| Compound | Space group | Functional | Remark | Result | expt. |
|---|---|---|---|---|---|
| Fm-3m ThN(111)/P-3m1 La2O2S(0001) Schottky contact | - | r2SCAN+rVV10 with HSE06 band edges | this method failed a lab check: a barrier's change between two metals on one substrate | φ_Bn 1.32 eV; φ_Bp 2.77 eV | - |
| P-3m1 SrMg2Sb2(0001) with a R-3 CrI3(0001) overlayer | - | r2SCAN+rVV10 | - | ideal work of separation 0.357 J m-2; minimum interfacial distance 2.91 Å; interfacial dipole shift 1.03 eV | - |
| Pnma Fe3C(010) on I4/mmm TiH2(112) | - | r2SCAN+rVV10 | - | ideal work of separation 3.90 J m-2; minimum interfacial distance 1.79 Å; work function of Fe3C minus that of TiH2 1.05 eV | - |
| I41/amd Sn(100) on Im-3m Ta(110), fit 2 | - | r2SCAN+rVV10 | - | ideal work of separation 2.95 J m-2; minimum interfacial distance 2.82 Å; work function of Sn minus that of Ta -0.792 eV | - |
| I4/mmm Bi2O2Se(103) with a F-43m BeTe(110) overlayer | - | r2SCAN+rVV10 | - | ideal work of separation 0.658 J m-2; minimum interfacial distance 1.53 Å; interfacial dipole shift 0.912 eV | - |
| β-Ga1.25Al0.75O3/β-Ga2O3 interface, (001) orientation, at the in-plane lattice constant of β-Ga2O3 | - | a dielectric-dependent hybrid + spin-orbit coupling | this method failed a lab check: barrier for holes | valence band offset E_v(β-Ga1.25Al0.75O3) − E_v(β-Ga2O3) -0.0398 eV | - |
| Fm-3m AgCl(111)/P-3m1 MgBr2(0001) interface | - | r2SCAN+rVV10 with HSE06 band edges | - | valence band offset E_v(AgCl) − E_v(MgBr2) 1.47 eV; conduction band offset E_c(AgCl) − E_c(MgBr2) -1.63 eV | - |
| In0.1875Al0.5Ga0.3125As/GaAs interface, (110) orientation, at the in-plane lattice constant of In0.1875Al0.5Ga0.3125As | - | HSE06 + spin-orbit coupling | - | conduction band offset E_c(GaAs) − E_c(In0.1875Al0.5Ga0.3125As) -0.385 eV; valence band offset E_v(In0.1875Al0.5Ga0.3125As) − E_v(GaAs) -0.310 eV; calculated E_g(In0.1875Al0.5Ga0.3125As) 1.71 eV; calculated E_g(GaAs) 1.02 eV | - |
| amorphous B0.9Hf0.1O1.55 in contact with GaN | - | r2SCAN | a learned potential made the glass | density of the insulating layer 2.39 g/cm^3; relative permittivity of the insulating film at optical frequencies 2.15 | - |
| Cu(001)/ZrO2(−111) (baddeleyite type) | - | r2SCAN+rVV10 with HSE06 band edges | - | φ_Bn 1.44 eV | Cu on ZrO2: Schottky barrier for electrons = 3.25 eV (ALD film on (100) Si, internal photoemission) |
| P42/mbc PdSe(001)/Fd-3m Si(100) interface | - | r2SCAN+rVV10 with HSE06 band edges | - | valence band offset E_v(PdSe) − E_v(Si) -0.346 eV; conduction band offset E_c(PdSe) − E_c(Si) -0.554 eV | - |
| P63/mmc C(0001)/Cmcm BaPdS2(110) Schottky contact | - | r2SCAN+rVV10 with HSE06 band edges | this method failed a lab check: a barrier's change between two metals on one substrate | φ_Bn 0.507 eV; φ_Bp 0.696 eV | - |
| P3121 GaAsO4(01-12) with an I4/mcm Mo5Ge3(110) overlayer | - | r2SCAN+rVV10 | this method failed a lab check: work of separation | ideal work of separation 1.79 J m-2 | - |
| Pm-3m LaAlO3(110) with a P-6m2 LiPd(10-11) overlayer | - | r2SCAN+rVV10 | this method failed a lab check: work of separation | ideal work of separation 1.21 J m-2 | - |
| MgCN2 | R-3m | an optimally tuned hybrid (PBE-based) | - | calculated difference between the minimum direct gap and the fundamental gap with the optimally tuned hybrid functional 0.74 eV; short-range HFX fraction α_SR (tuned) 36.4 %; WF spread Ω for the orbital used to tune the hybrid 3.23 Å² | - |
| solid solution of sodium in copper at a temperature of 850 K | - | r2SCAN | - | grain boundary segregation free energy -0.740 eV; minimum segregation energy -0.889 eV; lattice volume expansion per solute atom 7.10 Å3 | - |